Calculations on monoclinic zirconia (#14) (uniaxial strain ∥ [010]: +1.5%) with DFT-PBE (remark: doubtful) yield a hole effective mass (harmonic mean over directions) of 3.073 m0.

With DFT-PBEsol, we obtain for HfZrO4 (P-4m2) (-1% uniaxial strain along [001]) a unit cell dimension a of 3.573 angstrom, a c-axis lattice parameter of 5.103 angstrom, a density ρ of 8.506 g/cm3, a mean nearest-neighbour distance of 2.071 angstrom, a shortest bond length from O to its first coordination sphere of 2.066 angstrom and a d_max from O to its first coordination shell of 2.077 angstrom.